PBE gives the (001) surface of Ge2Si4Ta3 [#5] (20.0 Å thick layer) a mean distance to the nearest neighbour of 2.603 Å, a distance between the film's outermost nuclei of 18.35 Å and a shortest distance between two atoms of 2.520 Å.